Computed values

| formula | space group | system | functional | remark | result |
|---|---|---|---|---|---|
| AgAl6La | #123 | - | GGA-PBEsol | - | electrical resistivity at 300 K 25.8 uOhm cm |
| C3GeSi4 | #25 | ε_biax = -1% in the (001) plane | GGA-PBEsol | doubtful | elastic strain energy 2.370 meV per atom |
| SeS2 | C2 | +0.5% uniaxial strain along [010] | DD-RSH-CAM | - | calculated Eg^dir 3.037 eV |
| Mo2V | #164 | - | PET-OMat-S (machine-learned potential) | - | V/N 15.0 Å³ per atom |
| VMo3 | Immm | - | HSE06 | - | density of states within about 0.4 eV of the Fermi energy 0.421 states/eV per atom |
| SnSi7 | I-42m | -2% biaxial strain in the (001) plane | GGA-PBEsol | - | elastic strain energy 8.382 meV per atom; direction-averaged in-plane stress σip (positive for tension) -3.172 GPa |
| Fe3SnAl2 | P4/mmm | - | HSE03 | - | calculated band gap 0.00 eV |
| P4Pd2Sr | #139 | - | HSE06 | - | elastic constant C33 163.6 GPa; elastic constant C44 31.45 GPa; polycrystalline Poisson's ratio ν (Hill average) 0.317; longitudinal wave speed cL in a polycrystal 5.434 km s⁻¹; polycrystalline shear wave velocity 2.813 km s⁻¹; Debye characteristic temperature from elastic data 349.5 K |
| CsTiO6I | P312 | - | WC | doubtful: it includes the strain energy of another functional's geometry | E_form -1.53 eV atom⁻¹ |
| As2Ga3In3P4 | #156 | - | LDA | doubtful: it includes the strain energy of another functional's geometry | E_form -0.25 eV atom⁻¹ |
| AgFr2I6Mo | #225 | - | PBEsol+U | - | total magnetic moment per atom 0.30 μB/atom |
| CMo2 | P-3m1 | +1.5% biaxial strain in the (10-10) plane | AM05 | - | density of states within about 0.2 eV of the Fermi energy 0.491 states/eV per atom; ⟨vF⟩ 6.195 10⁵ m/s; elastic strain energy 9.363 meV per atom; direction-averaged in-plane stress σip (positive for tension) 8.248 GPa |